Formula	Symmetry	Functional	Density [g/cm³]	Energy above competing phases [meV/atom]
CrF$_6$W	C2/m	r2SCAN+U	5.21	14